Q: What does optB88-vdW give for monoclinic Ba2Ru3O8 in No. 12?
A: The DOS within ~0.4 eV of E_F is 0.679 states/eV per atom.